diamond cubic Si, (Bi_Si–Te_Si) defect complex, charge 0, spin 1/2, about C3v symmetry, nucleus: Si with 4 Si at 2.36 Å, 4.48 Å from the atom with the most spin, mean of 3 alike, the lower in isotropic coupling's size of 2 such; PBEsol on HSE06 geometries (remark: probably depends on the cell's size; the isotropic part lacks core polarization); ²⁹Si isotropic hyperfine coupling constant -17.0 MHz; axial component b of the ²⁹Si hyperfine tensor (A∥ = a + 2b) -0.07 MHz